First-principles data

With DFT (r2SCAN), we obtain for WVC2 [Pmm2] (remark: doubtful: it includes the strain energy of another functional's geometry) an E_f of -0.2 eV per atom.